- K6EuI8 [Fm-3m]: r²SCAN+rVV10 theoretical band gap 1.7 eV